DFT results

When Zr3MoN6 in Cmc21 is calculated with Boltzmann equation in r2SCAN, the off-diagonal share of the lattice thermal conductivity at 300 K from r2SCAN Boltzmann transport is 7.00 %, the κ_L,max/κ_L,min at 300 K (r2SCAN, BTE) is 1.56, the lattice thermal conductivity along the least conductive direction at 300 K (BTE, r2SCAN) is 5.02 W m⁻¹ K⁻¹, the average phonon broadening relative to mode frequency at 300 K from the BTE with the r2SCAN functional is 1.70 % and the directionally averaged lattice contribution to the thermal conductivity at 300 K (DFT, r2SCAN) is 6.79 W m⁻¹ K⁻¹. We ran Boltzmann equation in r2SCAN on InAsO₃ in R3m, no. 160 and found that its off-diagonal share of the lattice thermal conductivity at 300 K from r2SCAN Boltzmann transport is 2.03 %, its κ_L,max/κ_L,min at 300 K (r2SCAN, BTE) is 1.16, its lattice thermal conductivity along the least conductive direction at 300 K (BTE, r2SCAN) is 6.27 W m⁻¹ K⁻¹, its average phonon broadening relative to mode frequency at 300 K from the BTE with the r2SCAN functional is 3.42 % and its directionally averaged lattice contribution to the thermal conductivity at 300 K (DFT, r2SCAN) is 6.92 W m⁻¹ K⁻¹. When PbGe4O9 in C2 is calculated with Boltzmann equation in r2SCAN, the off-diagonal share of the lattice thermal conductivity at 300 K from r2SCAN Boltzmann transport is 11.00 %, the κ_L,max/κ_L,min at 300 K (r2SCAN, BTE) is 2.00, the lattice thermal conductivity along the least conductive direction at 300 K (BTE, r2SCAN) is 2.44 W m⁻¹ K⁻¹, the mean phonon Γ/ω (r2SCAN, 300 K) is 1.9 % and the directionally averaged lattice contribution to the thermal conductivity at 300 K (DFT, r2SCAN) is 3.42 W m⁻¹ K⁻¹. When MgHgZn2Se4 in I-42m is calculated with Boltzmann equation in r2SCAN+rVV10, the off-diagonal share of the lattice thermal conductivity at 300 K from r2SCAN Boltzmann transport is 4.36 %, the κ_L,max/κ_L,min at 300 K (r2SCAN, BTE) is 1.29, the lattice thermal conductivity along the least conductive direction at 300 K (BTE, r2SCAN) is 2.04 W m⁻¹ K⁻¹, the average phonon broadening relative to mode frequency at 300 K from the BTE with the r2SCAN functional is 2.31 % and the direction-averaged lattice thermal conductivity κ_L at 300 K from dispersion-corrected r2SCAN is 2.43 W m⁻¹ K⁻¹. When Ca₃GeO in Pnma, no. 62 is calculated with Boltzmann equation in r2SCAN, the off-diagonal share of the lattice thermal conductivity at 300 K from r2SCAN Boltzmann transport is 15.27 %, the κ_ph anisotropy (most conductive over least conductive direction) at T = 300 K in r2SCAN is 1.12, the lowest directional κ_L at 300 K (r2SCAN) is 2.66 W m⁻¹ K⁻¹, the mean phonon Γ/ω (r2SCAN, 300 K) is 2.3 % and the mean κ_lat at T = 300 K obtained by solving the phonon Boltzmann equation with r2SCAN force constants is 2.85 W m⁻¹ K⁻¹. We ran Boltzmann equation in r2SCAN on HgAl2Te4 in I-4 and found that its off-diagonal share of the lattice thermal conductivity at 300 K from r2SCAN Boltzmann transport is 2.00 %, its κ_L,max/κ_L,min at 300 K (r2SCAN, BTE) is 1.03, its lattice thermal conductivity along the least conductive direction at 300 K (BTE, r2SCAN) is 1.81 W m⁻¹ K⁻¹, its average phonon broadening relative to mode frequency at 300 K from the BTE with the r2SCAN functional is 1.40 % and its directionally averaged lattice contribution to the thermal conductivity at 300 K (DFT, r2SCAN) is 1.85 W m⁻¹ K⁻¹. When BaCaMgSb₂ in Cmc2₁, no. 36 is calculated with Boltzmann equation in r2SCAN+rVV10, the off-diagonal share of the lattice thermal conductivity at 300 K from r2SCAN Boltzmann transport is 4.01 %, the κ_L,max/κ_L,min at 300 K (r2SCAN, BTE) is 1.68, the lattice thermal conductivity along the least conductive direction at 300 K (BTE, r2SCAN) is 1.67 W m⁻¹ K⁻¹, the average phonon broadening relative to mode frequency at 300 K from the BTE with the r2SCAN functional is 1.39 % and the direction-averaged lattice thermal conductivity κ_L at 300 K from dispersion-corrected r2SCAN is 2.16 W m⁻¹ K⁻¹. When BiNbO4 in P-1 is calculated with Boltzmann equation in r2SCAN, the off-diagonal share of the lattice thermal conductivity at 300 K from r2SCAN Boltzmann transport is 32.81 %, the κ_L,max/κ_L,min at 300 K (r2SCAN, BTE) is 1.22, the lattice thermal conductivity along the least conductive direction at 300 K (BTE, r2SCAN) is 1.69 W m⁻¹ K⁻¹, the average phonon broadening relative to mode frequency at 300 K from the BTE with the r2SCAN functional is 4.24 % and the directionally averaged lattice contribution to the thermal conductivity at 300 K (DFT, r2SCAN) is 1.87 W m⁻¹ K⁻¹.